First-principles data

formula  case  theory  remark  Fermi level, counted upwards from the conduction band minimum, at which the ion takes two electrons and parts into a neutral O vacancy and a distant ion (charge +1) [eV]
chlorine substituting for oxygen in amorphous InGaZnO₄  O site, first coordination shell in the undefected structure: 2 Ga (1.89, 1.89 Å) + 1 In (2.20 Å)  r²SCAN  a learned potential made the glass; not checked against measurements; one site in one model  0.37